A Si substitutional on As in LiFeAs2O7 (C2) (1 out of 6) was studied in DD-r²SCANH, where its net spin moment of the cell equals 14 μB and its largest spin moment on one atom equals 4.293 μB.

A P substitutional on O in inverse spinel Fe3O4 (P doping level: 12.5%) was studied in r²SCAN+SOC (remark: doubtful: the cells may be in different spin or electronic states, so their differences needn't come from the stated change), where its net spin moment of the cell equals 17 μB.

Within DFT (PBEsol), Sb substituting for Se in Cs2SeF2Cl4 (I4/mmm) (1 in 4) is found to have a net spin moment of the cell of 1 μB and a largest spin moment on one atom of 0.166 μB.

A Sn substitutional on Ti in TiMnTe4 (P-3m1) (1 out of 4) was studied in r²SCAN+rVV10 (remark: doubtful), where its net spin moment of the cell equals 12.03 μB.

Within DFT (r2SCAN), a neutral vacant Mg site in ordered Mg0.5Zn0.5O (P6_3mc) (32-site supercell) is found to have a net spin moment of the cell of 2 μB and a largest spin moment on one atom of 0.494 μB.

A neutral P interstitial in Al8PAs7 (R3) (64-atom cell) was studied in DFT (r2SCAN), where its net spin moment of the cell equals 1 μB and its largest spin moment on one atom equals 0.226 μB.

Within r²SCAN+rVV10, Sb substituting for Zr in AgFeZr2F11 (C2/m) (1 in 4) is found to have a net spin moment of the cell of 9 μB and a largest spin moment on one atom of 3.926 μB.

Within DFT (PBEsol), a neutral vacant Mg site (site 1 of 3) in ordered Mg0.625Zn0.375O (F222) (32-site supercell) (remark: doubtful: the moment doesn't fit the electron count, so bands are partly filled on this k-mesh) is found to have a net spin moment of the cell of 1.53 μB and a largest spin moment on one atom of 0.213 μB.

A neutral vacant Ti site in AgCrTiS4 (P2/m) (28-site supercell) was studied in r²SCAN+rVV10, where its net spin moment of the cell equals 10.05 μB and its largest spin moment on one atom equals 2.800 μB.

Within DFT (PBEsol), a Ba substitutional on Sr in Sr3ScCrO6 (R-3c) (Ba doping level: 8.33%) (remark: not the ground state) is found to have a net spin moment of the cell of 12 μB and a largest spin moment on one atom of 2.366 μB.

A neutral Sc interstitial in AcScTeO6 (P312) (27-atom cell) was studied in DFT (r2SCAN), where its net spin moment of the cell equals 1 μB and its largest spin moment on one atom equals 0.158 μB.

Within hybrid DFT (HSE06), a W substitutional on Cr in quadruple perovskite YCr4Cu3O12 (1 out of 8) (remark: doubtful) is found to have a net spin moment of the cell of 12 μB and a largest spin moment on one atom of 2.783 μB.

Within DFT (PBEsol), As substituting for Te in KAuTe (P63/mmc) (1 in 8) (remark: doubtful) is found to have a net spin moment of the cell of 0.312 μB and a largest spin moment on one atom of 0.026 μB.

Within r²SCAN+rVV10, a neutral F vacancy in BaCoF6 (R-3m) (32-atom cell) is found to have a net spin moment of the cell of 19 μB and a largest spin moment on one atom of 3.445 μB.

Within DFT (LDA), a Pt substitutional on Bi (7-fold site) in beta-BiNbO4 (Pt doping level: 12.5%) is found to have a net spin moment of the cell of 1 μB and a largest spin moment on one atom of 0.491 μB.

Within DFT (LDA), a neutral vacant Pb site (site 1 of 3) in ordered PbS0.25Se0.75 (Pmm2) (32-site supercell) (remark: doubtful) is found to have a net spin moment of the cell of 0.001 μB.

A Rh substitutional on Ru in hexagonal perovskite Ba3LaRu2O9 (1 out of 4) was studied in r²SCAN+D3(BJ) (remark: doubtful: the cells may be in different spin or electronic states, so their differences needn't come from the stated change), where its net spin moment of the cell equals 7 μB and its largest spin moment on one atom equals 1.532 μB.

Within vdW-DF-C09, a neutral vacant Na site (site 1 of 2) in Na3GaI4 (I4/mmm) (32-site supercell) (remark: doubtful: the moment doesn't fit the electron count, so bands are partly filled on this k-mesh) is found to have a net spin moment of the cell of 0.535 μB and a largest spin moment on one atom of 0.049 μB.

Within vdW-DF-cx, a P substitutional on S in spinel CdCr2S4 (P doping level: 6.25%) is found to have a net spin moment of the cell of 23 μB and a largest spin moment on one atom of 2.882 μB.

A neutral vacant P site in ScAgP2O7 (C2) (33-site supercell) was studied in DFT (r2SCAN), where its net spin moment of the cell equals 3 μB and its largest spin moment on one atom equals 0.637 μB.

Within r²SCAN+rVV10, a Mo substitutional on Ti in cubic SrTiO3 (1 out of 8) (remark: doubtful: the moment doesn't fit the electron count, so bands are partly filled on this k-mesh) is found to have a net spin moment of the cell of 1.333 μB and a largest spin moment on one atom of 0.636 μB.

A N substitutional on O (site 3 of 3) in β-Li3PO4 (1 out of 16) was studied in DFT (r2SCAN), where its net spin moment of the cell equals 1 μB and its largest spin moment on one atom equals 0.562 μB.

Within TASK, a neutral vacant Al site in Sc3InAl2N6 (P2/m) (24-site supercell) (remark: doubtful: the cell, or its vacuum, may be too small for this result) is found to have a net spin moment of the cell of 1 μB and a largest spin moment on one atom of 0.276 μB.

Within DFT (PBEsol), a Re substitutional on Ge in α-GeTe (1 out of 27) is found to have a net spin moment of the cell of 0.997 μB and a largest spin moment on one atom of 0.412 μB.